DFT results

Calculations on C substituting for As (site 2 of 2) in InGa2P2As [P3m1] (1 in 6) with DFT-LDA (remark: doubtful: it includes the strain energy of another functional's geometry) yield a substitution energy of 2.87 eV. Calculations on the neutral B vacancy (V_B) in tetragonal Al3Ru4B2 [#123] (36-atom host supercell) with r2SCAN+SOC yield a density of electronic states g(E) within roughly 0.4 eV on either side of the Fermi level of 0.384 states/eV per atom. Calculations on a Sb-for-S substitution (Sb_S) (site 2 of 6) in triclinic scandium sesquisulfide (Sc2S3) [#2] (site fraction 1/24) with HISS yield a theoretical widest band gap in the vicinity of the Fermi level of 1.116 eV, a theoretical electronic gap between occupied and empty levels of 1.116 eV, a net spin magnetic moment per cell of 1 μB and a max. atomic spin moment m_s of 0.397 μB. In the lab, undoped Sc2S3 (Fddd) shows a band gap of 2.8 eV. With r2SCAN meta-GGA, we obtain for the (010) surface plane of orthorhombic NiCoAs [#62] (d_slab = 5.2 Å) a density of electronic states g(E) within roughly 0.2 eV on either side of the Fermi level of 0.677 states/eV per atom.